crystal  symmetry  case  functional  remark  result
rhombohedral PtNiF6  #148  -  HISS  doubtful  hole mass (harmonic mean over directions) 3.906 m_e
tetragonal ZnBe2Se2Te  #119  -  PBEsol  -  density 5.002 g/cm³; mean distance to the nearest neighbour 2.319 Å; lattice constant a 3.858 Å; lattice constant c 16.46 Å; mean distance from the Be site to its 4 nearest neighbours 2.339 Å
tetragonal Sn5MgO6  #99  -  r2SCAN+rVV10  -  calculated band gap 0.51 eV
tetragonal Cu5Co4  #139  -  PBEsol  -  density of states within about 0.2 eV of the Fermi level 0.983 states/eV per atom; spin polarisation near the Fermi level -65.84 %; largest spin moment on one atom 1.486 μB
MgTaRuIr  F-43m  -  r²SCAN  -  shear modulus (Hill average) 131.3 GPa; Young's modulus (Hill average) 331.9 GPa; elastic constant C11 407.4 GPa; elastic constant C12 147.2 GPa; elastic constant C44 132.2 GPa; Poisson's ratio (Hill average) 0.264
Al3N2As  Cmc21  +2.25% biaxial strain in the (001) plane  TM  -  mean electron effective mass 0.33 electron masses
monoclinic MoV2SeTe5  #8  -  PET-OMat-S (machine-learned potential)  doubtful: it includes the strain energy of another functional's geometry  formation energy -0.36 eV per atom
SrCuMn2F8  Cmmm  -  PBEsol  -  largest spin moment on one atom 4.333 μB